compound; space group; functional; average on-site force constant of V [N/m]; average on-site force constant of Al [N/m]
VAl10; Fd-3m; r2SCAN meta-GGA; 257; 107